Simulation summary

formula  case  theory  remark  result
OH-terminated α-cristobalite SiO2(101) bearing 4.9 single Si–OH groups per square nanometer  surface O atom (bonded to H and Si, and to Mn of the adsorbate; level with the adsorbate-free surface's top heavy atom) beside the adsorbed product of the step O-Mn(EtCp)* + HCOOH → O-Mn(O2CH)* + EtCpH (earlier: Mn(EtCp)2 binds at O-H and loses EtCp as EtCpH), coverage 0.61 per nm²  PBEsol ΔSCF on r²SCAN+rVV10 geometries  its lab check passed, but had no case like this; the product may have lower forms  O 1s BE (vs. E_vac of the adsorbate-free surface, one-point calibration to experiment) 539.08 eV; ΔBE(O 1s) vs. the substrate peak 1.14 eV
AlN(10-10) with 1 ML of NH2 on Al and 1 ML of H on N (1 ML = one per top-layer atom of that element)  O atom (in C5H7O2, which has no bond to the surface; bonded to C; accepting 3 H bonds from N; one of 2 alike) of reacted acetylacetone (enol) (split into C5H7O2 (with no bond to the surface) and H (on N)), coverage 1.08 per nm²  r²SCAN ΔSCF on r²SCAN+rVV10 geometries  its lab check passed, but had no case like this; other products may be lower  O 1s BE (vs. E_vac of the adsorbate-free surface, one-point calibration to experiment) 534.92 eV
amorphous InGaZnO4 bearing 6.9 OH groups per square nanometer  surface O atom (bonded to Ga and In, and to Ga of the adsorbate; 0.4 Å below the adsorbate-free surface's top heavy atom; one of 2 alike) beside the adsorbed product of the step O-H* + O-GaEt2* → (O)2GaEt* + C2H6 (earlier: GaEt3 binds at O-H and loses Et as C2H6), coverage 0.86 per nm²  HSE06 ΔSCF on r²SCAN+rVV10 geometries  its lab check passed, but had no case like this; one small patch, and a learned potential made the glass; the surface is metastable, as it has a lower form; the product may have lower forms  O 1s BE (vs. E_vac of the adsorbate-free surface, one-point calibration to experiment) 535.24 eV; ΔBE(O 1s) vs. the substrate peak 0.71 eV
bare monoclinic ZrO2(-111)  O atom (bonded to H and O; donating an H bond to O) of intact adsorbed H2O2, coverage 0.75 per nm²  PBEsol ΔSCF on r²SCAN+rVV10 geometries  its lab check passed, but had no case like this; at best metastable, as a reacted form is lower; less sure, as electrons probably drifted into a level that the hole pulls down  O 1s BE (vs. E_vac of the adsorbate-free surface, one-point calibration to experiment) 538.10 eV; ΔBE(O 1s) vs. the substrate peak 2.76 eV
unterminated 4H-SiC(11-20) surface  O atom (in C5H7O2; bonded to C, and to Si of the surface; one of 2 alike) of reacted acetylacetone (enol) (split into C5H7O2 (on C and Si) and H (on C)), coverage 0.93 per nm²  r²SCAN ΔSCF on r²SCAN+rVV10 geometries  other products may be lower  O 1s BE (vs. E_vac of the adsorbate-free surface, one-point calibration to experiment) 536.77 eV
hydroxylated (-111) facet of m-HfO2 bearing 2.3 terminal and 2.3 bridging OH groups plus 2.3 adsorbed H2O per nm²  surface O atom (bonded to 3 Hf, and to Mo of the adsorbate; 1.4 Å below the adsorbate-free surface's top heavy atom) beside intact adsorbed MoF6, coverage 0.76 per nm²  r²SCAN ΔSCF on r²SCAN+rVV10 geometries  its lab check passed, but had no case like this; a bond of the surface opens  O 1s BE (vs. E_vac of the adsorbate-free surface, one-point calibration to experiment) 535.97 eV; ΔBE(O 1s) vs. the substrate peak 1.23 eV; initial-state contribution to the substrate-referenced oxygen 1s binding-energy shift 1.41 eV; final-state (screening) contribution to the O 1s binding energy shift from the substrate line -0.18 eV
diamond(111), with one H on each top C atom  O atom (in OH; bonded to H, and to C of the surface) of reacted atomic O (turned into OH (with H from the slab, on C)), coverage 1.14 per nm²  r²SCAN ΔSCF on r²SCAN+rVV10 geometries  other products may be lower  O 1s BE (vs. E_vac of the adsorbate-free surface, one-point calibration to experiment) 536.45 eV
W(001)/o-Hf0.5Zr0.5O2/W(001) capacitor with an excess of 6.0 O/nm²  O atom (bonded to 2 W at 2.02 to 2.12 Å, 1 Zr at 2.17 Å and 1 La at 2.49 Å; bonded to the added La; 1.4 Å outside the electrode's outer plane that the polarization points towards) at La on Zr's site (2.7 Å into the orthorhombic Hf0.5Zr0.5O2 from the electrode's outer plane that the polarization points towards) in a stack  LAK ΔSCF on r²SCAN geometries  atoms' shifts narrowly missed their lab check; one small model of the interface; the stack has a lower, rebuilt form; includes a wider rearrangement of the stack; the oxide's binding energies are probably too high  O 1s core-electron binding energy (CEBE) from the Fermi level, with one-line calibration to experiment 530.42 eV
(2×2)-O_hcp/Ru(0001) at θ_O = 0.25  surface O atom (bonded to 3 Ru, and to Ru of the adsorbate; 0.1 Å above the adsorbate-free surface's top heavy atom) beside intact adsorbed (benzene)(1,3-cyclohexadiene)ruthenium, coverage 0.99 per nm²  PBEsol ΔSCF on r²SCAN+rVV10 geometries  its lab check passed, but had no case like this; partly dissociated, with a bond stretched by over 18%; at best metastable, as a reacted form is lower  E_B(O 1s) (E_F = 0, calibrated to one experimental line) 530.66 eV
hydroxylated α-Al2O3(0001) slab carrying 15.3 bridging OH groups per square nanometer of surface  surface O atom (bonded to H and 2 Al, and to W of the adsorbate; donating 2 H bonds to O; 0.1 Å below the adsorbate-free surface's top heavy atom; one of 2 alike) beside the adsorbed product of the step O-WCl4* + H2O → O-WCl3(OH)* + HCl (earlier: WCl5 binds at O-H and loses Cl as HCl), coverage 0.73 per nm²  PBEsol ΔSCF on r²SCAN+rVV10 geometries  its lab check passed, but had no case like this; the product may have lower forms  O 1s BE (vs. E_vac of the adsorbate-free surface, one-point calibration to experiment) 535.91 eV; ΔBE(O 1s) vs. the substrate peak 1.57 eV
monoclinic HfO2(010) between TiN(001) electrodes with 3.7 more O per nm²  O atom (bonded to 1 Si at 1.69 Å and 3 Hf at 2.28 to 2.50 Å; bonded to the added Si; 4.2 Å into the monoclinic HfO2(010) from the electrode's outer plane) at Si on Hf's site (3.6 Å into the monoclinic HfO2(010) from the electrode's outer plane) in a stack  LAK ΔSCF on r²SCAN geometries  atoms' shifts narrowly missed their lab check; one small model of the interface; includes a wider rearrangement of the stack; the oxide's binding energies are probably too high  O 1s core-electron binding energy (CEBE) from the Fermi level, with one-line calibration to experiment 531.83 eV
MgO(111) after surface hydroxylation, with 13.1 OH/nm² in bridging positions  surface O atom (bonded to 3 Mg, and to Ti of the adsorbate; 0.1 Å above the adsorbate-free surface's top heavy atom) beside the adsorbed product of the step O-H* + TiCl4 → O-TiCl3* + HCl, coverage 1.09 per nm²  r²SCAN ΔSCF on r²SCAN+rVV10 geometries  its lab check passed, but had no case like this; the product may have lower forms  O 1s BE (vs. E_vac of the adsorbate-free surface, one-point calibration to experiment) 532.89 eV; ΔBE(O 1s) vs. the substrate peak 0.66 eV; initial-state contribution to the substrate-referenced oxygen 1s binding-energy shift 1.41 eV; final-state (screening) contribution to the O 1s binding energy shift from the substrate line -0.75 eV
W(110) with half a monolayer of O adsorbed at three-fold hollows in a (2×1) pattern  surface O atom (bonded to 2 W, and to Hf of the adsorbate; 0.5 Å above the adsorbate-free surface's top heavy atom) beside the adsorbed product of the step HfCl4 → HfCl3* + Cl*, coverage 0.88 per nm²  r²SCAN ΔSCF on r²SCAN+rVV10 geometries  its lab check passed, but had no case like this; the product may have lower forms  E_B(O 1s) (E_F = 0, calibrated to one experimental line) 530.71 eV
clean Al(111)  O atom (in CO; bonded to C) of the adsorbed product of the step W(CO)6 → W(CO)5* + CO*, coverage 0.91 per nm²  PBEsol ΔSCF on r²SCAN+rVV10 geometries  its lab check passed, but had no case like this; the product may have lower forms  E_B(O 1s) (E_F = 0, calibrated to one experimental line) 532.65 eV
NH2- and NH-covered beta-phase Si3N4(10-10) (4.5 and 4.5 per nm², respectively)  O atom (in CHO2; bonded to C, and to Si of the surface) of the adsorbed product of the step NH2* + HCOOH → O2CH* + NH3, coverage 0.76 per nm²  r²SCAN ΔSCF on r²SCAN+rVV10 geometries  its lab check passed, but had no case like this; the product may have lower forms  O 1s BE (vs. E_vac of the adsorbate-free surface, one-point calibration to experiment) 537.22 eV
wurtzite ZnO(10-10) fluorinated to 11.9 F/nm²  O atom (bonded to H and C, and to Zn of the surface; donating an H bond to O) of intact adsorbed EtOH, coverage 0.75 per nm²  r²SCAN ΔSCF on r²SCAN+rVV10 geometries  its lab check passed, but had no case like this; the surface is metastable, as it has a lower form  O 1s BE (vs. E_vac of the adsorbate-free surface, one-point calibration to experiment) 538.77 eV; ΔBE(O 1s) vs. the substrate peak 1.60 eV; initial-state contribution to the substrate-referenced oxygen 1s binding-energy shift 0.05 eV; final-state (screening) contribution to the O 1s binding energy shift from the substrate line 1.55 eV
hydroxylated rutile SnO2(110) with 4.7 terminal and 4.7 bridging OH per nm²  surface O atom (bonded to H and Sn, and to Zn of the adsorbate; donating an H bond to O; 0.1 Å above the adsorbate-free surface's top heavy atom) beside the adsorbed product of the step O-ZnEt* + H2O → O-Zn(OH)* + C2H6 (earlier: ZnEt2 binds at O-H and loses Et as C2H6), coverage 0.78 per nm²  HSE06 ΔSCF on r²SCAN+rVV10 geometries  its lab check passed, but had no case like this; the product may have lower forms  O 1s BE (vs. E_vac of the adsorbate-free surface, one-point calibration to experiment) 537.13 eV; ΔBE(O 1s) vs. the substrate peak 1.09 eV
clean (110)-oriented In0.5Ga0.5As surface  O atom (bonded to H and C, and to Ga of the surface) of intact adsorbed MeOH, coverage 0.69 per nm²  r²SCAN ΔSCF on r²SCAN+rVV10 geometries  its lab check passed, but had no case like this; the alloy is an ordered stand-in  O 1s BE (vs. E_vac of the adsorbate-free surface, one-point calibration to experiment) 538.36 eV
TiN(111) slab capped by a complete layer of NH in place of the next N plane  O atom (bonded to C, and to Ti of the surface; accepting an H bond from O) of intact adsorbed hexafluoroacetylacetone (enol), coverage 1.08 per nm²  r²SCAN ΔSCF on r²SCAN+rVV10 geometries  its lab check passed, but had no case like this; an idealized termination; a bond of the surface opens  E_B(O 1s) (E_F = 0, calibrated to one experimental line) 531.62 eV
Si0.5Ge0.5(100) surface with OH bound to the Si atom and H to the Ge atom of each dimer, on alternating sides of the row  surface O atom (bonded to H and Si, and to Zn of the adsorbate; 0.1 Å below the adsorbate-free surface's top heavy atom) beside reacted ZnEt2 (split into C2H5Zn (on Ge and O) and C2H5 (on Si)), coverage 0.82 per nm²  PBEsol ΔSCF on r²SCAN+rVV10 geometries  its lab check passed, but had no case like this; one random arrangement of the alloy; other products may be lower  O 1s BE (vs. E_vac of the adsorbate-free surface, one-point calibration to experiment) 537.02 eV
amorphous Ta2O5 bearing 4.7 OH groups per square nanometer  surface O atom (bonded to H and Ta, and to Hf of the adsorbate; 0.9 Å below the adsorbate-free surface's top heavy atom) beside the adsorbed product of the step O-H* + O-Hf(NEtMe)3* → (O)2Hf(NEtMe)2* + HNEtMe (earlier: Hf(NEtMe)4 binds at O-H and loses NEtMe as HNEtMe), coverage 0.79 per nm²  PBEsol ΔSCF on r²SCAN+rVV10 geometries  its lab check passed, but had no case like this; one small patch, and a learned potential made the glass; the surface is metastable, as it has a lower form; the product may have lower forms  O 1s BE (vs. E_vac of the adsorbate-free surface, one-point calibration to experiment) 536.67 eV; ΔBE(O 1s) vs. the substrate peak 1.33 eV
(0001) face of hexagonal-phase La2O3 after hydroxylation, with OH at an areal density of 10.0 nm⁻²  surface O atom (bonded to 3 La, and to Si of the adsorbate; 0.1 Å below the adsorbate-free surface's top heavy atom) beside reacted SiH2I2 (split into H2ISi (on O) and I (on La)), coverage 0.83 per nm²  PBEsol ΔSCF on r²SCAN+rVV10 geometries  its lab check passed, but had no case like this; one of several forms of this termination; the surface is metastable, as it has a lower form; other products may be lower; a little less sure, as it converged slowly  O 1s BE (vs. E_vac of the adsorbate-free surface, one-point calibration to experiment) 534.00 eV
OH-terminated β-Ga2O3(010) with 5.8 terminal and 5.8 bridging hydroxyls per nm²  O atom (bonded to H and C; donating an H bond to O) of intact adsorbed HCOOH, coverage 0.73 per nm²  PBEsol ΔSCF on r²SCAN+rVV10 geometries  its lab check passed, but had no case like this; partly dissociated, with a bond stretched by over 18%; at best metastable, as a reacted form is lower  O 1s BE (vs. E_vac of the adsorbate-free surface, one-point calibration to experiment) 538.25 eV; ΔBE(O 1s) vs. the substrate peak 2.48 eV
pristine rutile TiO2(110)  surface O atom (bonded to Mo of the adsorbate; 2.1 Å above the adsorbate-free surface's top heavy atom) beside reacted MoF6 (split into F4MoO (with O from the slab, on O and Ti) and 2 × F (on Ti)), coverage 0.87 per nm²  r²SCAN ΔSCF on r²SCAN+rVV10 geometries  its lab check passed, but had no case like this; other products may be lower  O 1s BE (vs. E_vac of the adsorbate-free surface, one-point calibration to experiment) 536.47 eV; ΔBE(O 1s) vs. the substrate peak 0.41 eV; initial-state contribution to the substrate-referenced oxygen 1s binding-energy shift -0.08 eV; final-state (screening) contribution to the O 1s binding energy shift from the substrate line 0.49 eV
(2×2) phase of fcc-site O on Ir(111) at 1/4 ML coverage  O atom (bonded to C, and to Ir of the surface) of intact adsorbed Co(CO)3(NO), coverage 0.98 per nm²  r²SCAN ΔSCF on r²SCAN+rVV10 geometries  its lab check passed, but had no case like this; partly dissociated, with a bond stretched by over 18%; at best metastable, as a reacted form is lower  E_B(O 1s) (E_F = 0, calibrated to one experimental line) 530.64 eV
W(110)/amorphous SiO2/W(110) with an excess of 1.8 O atoms nm⁻²  O atom (bonded to 1 Si at 1.60 Å and 1 La at 2.20 Å with an angle of 137°; bonded to the added La; 4.5 Å into the amorphous SiO2 from the electrode's outer plane) at La on Si's site (3.0 Å into the amorphous SiO2 from the electrode's outer plane) in a stack  LAK ΔSCF on r²SCAN geometries  atoms' shifts narrowly missed their lab check; one small model of the interface; the stack has a lower, rebuilt form; includes a wider rearrangement of the stack; atoms move off their sites; the oxide's binding energies are probably too high  O 1s core-electron binding energy (CEBE) from the Fermi level, with one-line calibration to experiment 530.73 eV